DFT results

According to scalar-relativistic PBE0, an isolated Si⁰–Se⁰ atom pair (most stable electronic state found, E = 0 for the dissociated atoms) (remark: not checked against measurements) has an interaction energy (0.5 Å apart) of 966.9 eV, an interaction energy (0.6 Å apart) of 550.0 eV, an interaction energy (0.7 Å apart) of 316.8 eV, an interaction energy (0.8 Å apart) of 192.8 eV, an interaction energy (0.9 Å apart) of 123.5 eV and an interaction energy (1 Å apart) of 81.34 eV. According to scalar-relativistic LDA, an isolated Na⁰–Rh⁰ atom pair (most stable electronic state found, E = 0 for the dissociated atoms) (remark: not checked against measurements) has an interaction energy (0.5 Å apart) of 961.9 eV, an interaction energy (0.6 Å apart) of 533.9 eV, an interaction energy (0.7 Å apart) of 316.1 eV, an interaction energy (0.8 Å apart) of 195.8 eV, an interaction energy (0.9 Å apart) of 123.9 eV and an interaction energy (1 Å apart) of 78.07 eV.